- In2GaAlP4 (space group Cm): PBEsol cell volume per atom 22.8 A^3/atom
- Li₃PSe₄ (space group I4̄2m): PBE cell volume per atom 23.5 A^3/atom